DFT results

We ran ωB97X-D3(BJ) on the saddle point for the gas-phase TaBr4Cl + HCl → TaBr3Cl2 + HBr protonolysis reaction (on the S = 0 spin surface) and found that its Ta-Br distance (breaking bond) is 2.73 Å, its Ta-Br Mayer bond order (breaking bond) is 0.58, its H-Cl distance (breaking bond) is 1.59 Å, its H-Cl Mayer bond order (breaking bond) is 0.40, its Ta-Cl distance (forming bond) is 2.54 Å and its Ta-Cl Mayer bond order (forming bond) is 0.65.
We ran ωB97X-D3(BJ) on the saddle point for the gas-phase TaHBr4 + H2 → TaH2Br3 + HBr protonolysis reaction (on the S = 0 spin surface) and found that its Ta-Br distance (breaking bond) is 2.91 Å, its Ta-Br Mayer bond order (breaking bond) is 0.39, its H-H distance (breaking bond) is 1.48 Å, its H-H Mayer bond order (breaking bond) is 0.07, its Ta-H distance (forming bond) is 1.78 Å and its Ta-H Mayer bond order (forming bond) is 0.84.